Computed values

[B2GP-PLYP-D3(BJ)//ωB97X-D3(BJ)] gas-phase dissociative ionization e⁻ + MoO(acac)2 → MoO(acac)⁺ + acac + 2 e⁻, acac: acetylacetonato (remark: not checked against measurements): E_th (thermochemical, 0 K) = 10.97 eV
[ωB97X-D3(BJ)] gaseous SiF3(SMe), name: trifluoro(methanethiolato)silane: centre-to-ligand Si–F distance = 1.578 Å, Si–S interatomic distance = 2.075 Å, min ∠F-Si-F = 105 degrees, max. bond angle F-Si-F = 109 degrees, θ_min(F–Si–S) = 109 degrees, largest F–Si–S bond angle = 113 degrees